Calculated properties

According to DFT-PBEsol, Bi substituting for Sn in SnGeSi6 in P-42m (1 in 4) has a lattice constant a of 5.591 Å, a lattice constant c of 5.628 Å, a mean distance from the doped site to its 4 nearest neighbours of 2.642 Å and a change in volume per atom of 0.346 %.

At the PBE+D3(BJ) level, Cl substituting for S in cinnabar (HgS) in P3221 (1 in 12) shows a lattice constant a of 4.151 Å, a lattice constant c of 9.564 Å, a mean distance from the doped site to its 2 nearest neighbours of 2.674 Å and a change in volume per atom of 0.329 %.